First-principles data

formula; case; functional; minimum O-W distance [Å]; O solute Bader net charge [e]; GB expansion along the plane normal, referenced to the clean GB [Å]
O at the Σ5 (310)[001] symmetric tilt grain boundary in bcc W; interstitial site, solute coverage 1.26 atoms/nm²; DFT (r2SCAN); 2.02; -1.28; 0.08